First-principles data

| Crystal | Case | Theory | Remark | Result |
|---|---|---|---|---|
| θ-Al2O3 | pair made of a vacant O site and a vacant Al site, charge +1, spin 1, on the Al site with 4 O at a mean 1.77 Å and the O site with 3 Al at a mean 1.83 Å, about C1 symmetry, nucleus: O with 3 Al at 1.79 to 1.94 Å, 4.8 Å from the atom with the most spin | r²SCAN on HSE06 geometries | in a test radical the isotropic part was over 25% off the all-electron value | ¹⁷O isotropic hyperfine coupling constant -35.2 MHz; anisotropic part b of the ¹⁷O hyperfine interaction (A∥ = a_iso + 2b) -37.0 MHz |
| amorphous InGaZnO_x (In/Ga/Zn molar ratio 1/3/6) | Ga atom (neighbours O at 1.83, 1.84, 1.87 and 1.90 Å; nearest metal Zn at 2.96 Å; 2.39 Å from the defect) at interstitial H (charge 0; as H on metal; nearest metals Zn at 1.8 Å, Zn at 1.8 Å, Ga at 2.4 Å, Ga at 2.7 Å and Zn at 3.0 Å) | LAK on r²SCAN geometries | a learned potential made the glass; the structure isn't a minimum in HSE06; this form is never the stable one in HSE06 | N_s↑ − N_s↓ in the atom's PAW sphere -0.002 electrons; on-site p spin magnetisation within the PAW radius -0.003 electrons; on-site d spin population (PAW sphere) 0.000 electrons |
| elementary step Mo(cyclo[CCHCHCHCH])(CH2CHCH2)(CO)2(ads) → Mo(CH2CHCH2)(CO)2(ads) + cyclo[CCHCHCHCH](ads) on the Mo(111) surface | - | harmonic transition-state theory on RPBE//rev-vdW-DF2 | the saddle has no imaginary mode on a rigid slab; the barrier may be far too high, as the path may not begin at the reactant's lowest pose | lg(k_fwd/s⁻¹) at 200 °C 6.7; lg(k_fwd/s⁻¹) at 300 °C 7.8; lg(k_fwd/s⁻¹) at 400 °C 8.6; log10 k_b (s⁻¹ per site, unit coverages) at 300 °C 0.3 |
| phosphosilicate glass (PSG) with P:Si = 1:8 (Si32P4O74 model) | reaction P-O + H2 → P-H + H-O of one molecule with one P-O bond, local geometry of one site picked for a low-energy final state: 1.58 Å bond from the attacked P (4 O ligands) to the leaving O (bound to 1 P and 1 Si, 147° apart) | rev-vdW-DF2 on r²SCAN+rVV10 geometries | barely checked against measurements; the glass is a bond-switching model; probably about 0.2 eV too low, to judge by coupled cluster on molecules; the highest of 2 saddles; the H passes by way of another atom; a higher saddle may lie on the way | reaction barrier measured from the free molecule and the empty glass 2.07 eV; energy barrier relative to the most stable pre-reaction complex at the bond 2.06 eV |